Zr₃Nb₃Au₂ (space group R32) | HSE06 hybrid DFT (remark: doubtful: it includes the strain energy of another functional's geometry) | excess enthalpy over a mechanical mixture of Pm-3n Nb₃Au and Pm-3n Zr₃Au -22.64 meV/atom